- CaY₂Pt₃ [P4/mmm, tetragonal]: r²SCAN resistivity ρ at 300 K 8.4 uOhm cm
- In₃AlP₂ [Ibam, orthorhombic]: LDA mean density of states in a window of roughly ±0.4 eV centred on EF 0.281 states/eV per atom
- YSc2In3Te6 [C2/m]: LDA (remark: doubtful: it includes the strain energy of another functional's geometry) ΔHf -0.84 eV per atom
- MgScZr₂ [P4mm, tetragonal]: MACE-MPA-0 (machine-learned potential) Hill shear modulus 31.02 GPa, aggregate Young's modulus Y (VRH) 79.20 GPa, elastic stiffness constant C11 120.8 GPa, elastic stiffness constant C12 14.92 GPa, elastic stiffness constant C13 49.13 GPa, elastic stiffness constant C33 68.12 GPa
- wurtzite BeO [P6₃mc, hexagonal], uniaxial strain ε = -1.5% along [0001]: PBEsol (remark: without LO-TO splitting) top zone-centre optical mode 877 cm-1; vs experiment: unstrained BeO (bromellite, P63mc): highest zone-centre phonon = 1097 cm⁻¹ (Raman)
- ZnGaAsS [R3m, rhombohedral], (0001)-plane biaxial strain: +2.25%: r²SCAN perpendicular strain ε⊥ along the (0001) normal -1.102 %
- Cu₅Sn [F4̄3m, cubic]: MS-B86bl ΔHf 0.04 eV per atom
- SrCaN4 [C2], +2% uniaxial strain along [010]: HSE03 cell volume per atom 14.3 Å³ per atom
- KNaLi₂Be₄Sb₃P [Cm, monoclinic]: PBEsol bulk modulus K 36 GPa
- Ti5Pt3 [P-4m2]: PET-OMat-S (machine-learned potential) (remark: without LO-TO splitting) top zone-centre optical mode 339 cm-1
- CuYIn [P6₃/mmc, hexagonal]: PET-OMAD-S (machine-learned potential) lowest optical phonon frequency at Γ (imaginary shown as negative) -46.09 cm-1
- Hf3Se2 [I4/mmm], +1% uniaxial strain along [110]: HSE06+D3(BJ) lowest optical phonon frequency at Γ (imaginary shown as negative) 81.31 cm-1
- Ba2ZrPtO6 [Fm-3m]: LDA bulk modulus K 191 GPa
- Sn₆CSi₃ [R3m, rhombohedral]: r²SCAN (remark: doubtful: this method may have relaxed the cell to another structure than the given one) mean density of states in a window of roughly ±0.2 eV centred on EF 0.243 states/eV per atom, elastic stiffness constant C11 73.27 GPa, elastic stiffness constant C33 32.22 GPa, elastic stiffness constant C44 -8.87 GPa
- SrAl₂C₂ [P3̄m1, trigonal]: r²SCAN electron effective mass m* 0.36 m0
- NaBrCl2 [P63/mmc]: mTASK electron effective mass m* 1.00 m0
- CaC₂N₂Se₂ [C2/c, monoclinic]: r²SCAN cell volume per atom 18.9 Å³ per atom
- LaScInN₃ [P2/m, monoclinic]: MACE-MPA-0 (machine-learned potential) ΔHf -0.89 eV per atom
- MnCo2Al [Fm-3m]: MACE-MPA-0 (machine-learned potential) cell volume per atom 11.7 Å³ per atom
- AlB2-type ZrB₂: PBEsol (remark: without LO-TO splitting) top zone-centre optical mode 786 cm-1
- RhCo₂Al₄ [R3̄m, rhombohedral]: optPBE-vdW mean density of states in a window of roughly ±0.2 eV centred on EF 0.635 states/eV per atom
- Ta₂W [P4/nmm, tetragonal]: r²SCAN mean density of states in a window of roughly ±0.2 eV centred on EF 0.816 states/eV per atom
- Cd₅S₂Se₃ [R3̄m, rhombohedral]: TM (remark: doubtful: the gap is so narrow that the bands may be crossed or inverted) theoretical VBM–CBM gap 0.02 eV
- Cu₃AgIn [Cm, monoclinic]: r²SCAN cell volume per atom 14.6 Å³ per atom